Formula, System, Functional, Remark, Result
InAlP2 (P-4m2) with Zn on 12.5% of the Al sites (1.4×10²¹ cm⁻³), "ordered alloy, periodic array of neutral dopants, at the undoped r2SCAN lattice, no spin-orbit coupling", r2SCAN meta-GGA, not checked against measurements, doping-induced valence band edge shift (aligned at the host cores) 0.131 eV; band-unfolding weight of the VBM state 95 %; Zn character at the top of the valence band 2.6 %; doping-induced conduction band edge shift (aligned at the host cores) 0.125 eV; CBM spectral weight 98 %; zinc character of the conduction band edge 1.8 %
2H-MoTe₂ (space group P63/mmc) doped with 1.6×10²¹ cm⁻³ iodine occupying 6.25% of the tellurium sites, "bulk layered material, dopants in the neutral charge state, periodically repeated, pristine-host r2SCAN+rVV10 cell, 3m point symmetry at the dopant site, without SOC", r2SCAN on r2SCAN+rVV10 geometries, "not checked against measurements; another form is close in energy, and other methods may prefer it; its carriers are neither clearly free nor bound", doping-induced valence band edge shift (aligned at the host cores) -0.063 eV; band-unfolding weight of the VBM state 93 %; I character at the top of the valence band 0.4 %
"Se-substituted cubic BN (F-43m) ([Se] = 5.3×10²¹ cm⁻³, 6.25% of N sites)", "non-SOC calculation, ordered array of neutral impurities, host at its undoped r2SCAN lattice constants", TASK on r2SCAN geometries, not checked against measurements, doping-induced valence band edge shift (aligned at the host cores) 0.369 eV; band-unfolding weight of the VBM state 82 %; Se character at the top of the valence band 16 %; doping-induced conduction band edge shift (aligned at the host cores) -0.460 eV; CBM spectral weight 97 %; selenium character of the conduction band edge 11 %
"Sn-doped AlN (P63mc, 6.25% of Al sites substituted, 3.0×10²¹ cm⁻³)", "non-SOC calculation, ordered array of neutral impurities, host at its undoped r2SCAN lattice constants", LAK on r2SCAN geometries, not checked against measurements, doping-induced valence band edge shift (aligned at the host cores) -0.020 eV; band-unfolding weight of the VBM state 88 %; Sn character at the top of the valence band 2.1 %; valence band edge spin splitting (minority minus majority) 0.065 eV
"B-doped InP (F-43m, 6.1×10²⁰ cm⁻³, 3.12% of In sites substituted)", "ordered neutral dopants, r2SCAN+rVV10 lattice parameters of the pristine host, spin-orbit coupling neglected", HSE06 on r2SCAN geometries, not checked against measurements, doping-induced valence band edge shift (aligned at the host cores) 0.001 eV; band-unfolding weight of the VBM state 95 %; B character at the top of the valence band 0.3 %; doping-induced conduction band edge shift (aligned at the host cores) -0.151 eV; CBM spectral weight 89 %; boron character of the conduction band edge 2.5 %
AlP (space group F-43m) doped with Cd to 1.5×10²¹ cm⁻³ (6.25% substitution of Al), "non-SOC calculation, ordered array of neutral impurities, host at its undoped r2SCAN lattice constants", TASK on r2SCAN geometries, not checked against measurements, doping-induced valence band edge shift (aligned at the host cores) 0.240 eV; band-unfolding weight of the VBM state 77 %; Cd character at the top of the valence band 7.5 %; doping-induced conduction band edge shift (aligned at the host cores) 0.121 eV; CBM spectral weight 96 %; cadmium character of the conduction band edge 3.3 %
Ia-3 phase of In₂O₃ with iodine incorporated at 2.08% of its oxygen sites (9.5×10²⁰ dopants per cm³), "non-SOC calculation, ordered array of neutral impurities, host at its undoped r2SCAN lattice constants", LAK on r2SCAN geometries, not checked against measurements, doping-induced valence band edge shift (aligned at the host cores) -0.044 eV; band-unfolding weight of the VBM state 91 %; I character at the top of the valence band 1.7 %; doping-induced conduction band edge shift (aligned at the host cores) 0.038 eV; CBM spectral weight 95 %; iodine character of the conduction band edge 1.3 %
BP (space group F-43m) doped with Si to 2.7×10²¹ cm⁻³ (6.25% substitution of P), "non-SOC calculation, ordered array of neutral impurities, host at its undoped r2SCAN lattice constants", r2SCAN meta-GGA, not checked against measurements, doping-induced valence band edge shift (aligned at the host cores) 0.264 eV; band-unfolding weight of the VBM state 94 %; Si character at the top of the valence band 5.3 %; doping-induced conduction band edge shift (aligned at the host cores) 0.134 eV; CBM spectral weight 99 %; silicon character of the conduction band edge 2.3 %